First-principles data

At the GGA-PBEsol level, Ag3Cl6CuNa2 (space group C2) (remark: doubtful) shows a ⟨ε∞⟩ of 3.569 and a static refractive index n(0) averaged over directions of 1.889.
At the GGA-PBEsol level, MgRbSb (space group P4/nmm) (remark: doubtful) shows a ⟨ε∞⟩ of 7.703 and a static refractive index n(0) averaged over directions of 2.775.
At the GGA-PBEsol level, Y2In2BN5 (space group R-3m) (remark: doubtful) shows a ⟨ε∞⟩ of 10.99 and a static refractive index n(0) averaged over directions of 3.315.
According to GGA-PBEsol, NaNbO2 (space group R3m) has a ⟨ε∞⟩ of 7.939 and a static refractive index n(0) averaged over directions of 2.818.
At the r2SCAN+D3(BJ) level, K2PI5 (space group I4mm) shows a ⟨ε∞⟩ of 4.483, a static refractive index n(0) averaged over directions of 2.117 and a ne − no of -0.331.
According to r²SCAN, Al7AsP4Sb2 (space group P1) has a ⟨ε∞⟩ of 8.508 and a static refractive index n(0) averaged over directions of 2.917.
According to GGA-PBEsol, Ag2Se3Ti (space group Imm2) (remark: doubtful) has a ⟨ε∞⟩ of 11.39 and a static refractive index n(0) averaged over directions of 3.376.
At the r2SCAN+D3(BJ)-ATM level, CsRbHgGeSe4 (space group I222) shows a ⟨ε∞⟩ of 5.245 and a static refractive index n(0) averaged over directions of 2.290.
At the GGA-PBEsol level, K2Ca2IBr5 (space group Amm2) shows a ⟨ε∞⟩ of 3.246 and a static refractive index n(0) averaged over directions of 1.802.
According to r²SCAN, HfO3Sn (space group R3m) (started as R3m) has a ⟨ε∞⟩ of 5.209, a static refractive index n(0) averaged over directions of 2.282 and a ne − no of -0.089.
According to r²SCAN, CdNa2S4Sn (space group I-4) has a ⟨ε∞⟩ of 4.150, a static refractive index n(0) averaged over directions of 2.037 and a ne − no of 0.033.
At the GGA-PBEsol level, Au2BeS4Si (space group I-4) (remark: doubtful) shows a ⟨ε∞⟩ of 8.999 and a static refractive index n(0) averaged over directions of 3.000.
According to GGA-PBEsol, Po2Rb3Se2Ta (space group Fmm2) has a ⟨ε∞⟩ of 4.865 and a static refractive index n(0) averaged over directions of 2.206.
At the GGA-PBEsol level, Br4CsInRb2 (space group P2/m) (+3.6% uniaxial strain along [010], other dimensions held) shows a ⟨ε∞⟩ of 3.095 and a static refractive index n(0) averaged over directions of 1.759.
According to r2SCAN+D3(BJ), Mg2HgZnTe2Se2 (space group Pmm2) has a ⟨ε∞⟩ of 6.571 and a static refractive index n(0) averaged over directions of 2.563.
According to GGA-PBEsol, NbCoSi (space group F-43m) (+4.5% uniaxial strain along [111], other dimensions held) (remark: doubtful) has a ⟨ε∞⟩ of 23.15 and a static refractive index n(0) averaged over directions of 4.811.
According to r²SCAN, triclinic CaGe2O5 has a ⟨ε∞⟩ of 3.545 and a static refractive index n(0) averaged over directions of 1.883.
At the GGA-PBEsol level, Al2SiTe (space group I-42d) (remark: doubtful) shows a ⟨ε∞⟩ of 11.29 and a static refractive index n(0) averaged over directions of 3.360.
At the r²SCAN level, Br3CsPb (space group I4/mcm) (+1.6% biaxial strain in the (110) plane, other dimensions held) shows a ⟨ε∞⟩ of 3.936 and a static refractive index n(0) averaged over directions of 1.984.
According to r²SCAN, LaS2 (space group Immm) has a ⟨ε∞⟩ of 5.589 and a static refractive index n(0) averaged over directions of 2.364.
According to GGA-PBEsol, O8PbSi2Sn (space group P2/m) (remark: doubtful) has a ⟨ε∞⟩ of 4.991 and a static refractive index n(0) averaged over directions of 2.234.
At the SOGGA level, As2CaRb2Sr (space group P-4m2) (remark: doubtful) shows a ⟨ε∞⟩ of 6.197 and a static refractive index n(0) averaged over directions of 2.490.
According to GGA-PBEsol, Mg3Te5Zn2 (space group I-4m2) has a ⟨ε∞⟩ of 6.817 and a static refractive index n(0) averaged over directions of 2.611.
According to GGA-PBEsol, Hf2ZrN4 (space group C2/m) (remark: doubtful) has a ⟨ε∞⟩ of 10.45 and a static refractive index n(0) averaged over directions of 3.232.